Formula, Symmetry, Case, Functional, Remark, Result
Rb3HCl2, -, "(11-20) film, t_film ≈ 9 Å, surface ∥ parent {110}_cubic, outermost Rb → K", HSE, -, calculated E_gap 3.6 eV
ordered YOBr0.5I0.5, P4mm, -, MACE-MPA-0+D3(BJ) (machine-learned potential), doubtful: it relaxed to a cell whose proportions differ from the given one's by over 8%, average volume per atom 21 Å³/atom